{"compound": "NbLaCaBaO6", "space_group": "Cm, monoclinic", "method": "DFT-PBEsol", "remark": "doubtful: the cell and its end members may not have kept one structure", "E_mix (ref. Ba2LaNbO6 and Ca2LaNbO6, both C2/m) [meV atom⁻¹]": 11.96}